Calculated properties

Within r²SCAN+rVV10, the (10-11) face of rhombohedral InGeTe2 (#166) (top layer a half layer of In, then Te) is found to have a work function of 4.36 eV.
The (001) face of monoclinic Fe2Co3Ni2 (#12) (top layer Co, then Ni) was studied in r2SCAN meta-GGA, where its work function equals 4.25 eV.